Computed values

When tetragonal ReNi$_4$Pd$_2$Zn (#115) is calculated with MACE-MPA-0 (machine-learned potential), the C$_{44}$ is 99.73 GPa, the Poisson's ratio ν$_H$ in the Hill approximation is 0.307, the polycrystalline longitudinal sound velocity is 5.133 km s⁻¹, the aggregate shear-wave velocity V$_S$ is 2.710 km s⁻¹ and the Θ$_D$ (elastic) is 384.8 K.
We ran PBEsol+DMFT on cubic Cr (#229) and found that its largest long-lived d-shell local moment in the paramagnetic state is 0.127 μB, its maximum equal-time d-shell moment is 1.928 μB and its quasiparticle mass renormalisation is 1.235.
We ran DFT (PBEsol) on Cs2PtF6 (Fm-3m) (on the lattice of Cs2NiF6) (remark: doubtful) and found that its directional harmonic mean hole mass ⟨1/m$_h$*⟩⁻¹ is 9.044 m_0.
When orthorhombic Mg$_4$SSe$_2$Te (#40) is calculated with BLYP, the enthalpy of formation is -1.4 eV atom⁻¹.